Computed values

| crystal | space group | functional | energy of mixing from Bi8Te3Se3 and Sb8Te3Se3 in the C2/m structure [meV/atom] |
|---|---|---|---|
| monoclinic Bi₅Sb₃Te₃Se₃ | Cm | LDA | 12.78 |